Sc2Ni3P4 (P-4m2)
functional: r2SCAN meta-GGA
avg. Bader charge (Sc): 1.64 e
avg. Bader charge (Ni): -0.08 e
avg. Bader charge (P): -0.76 e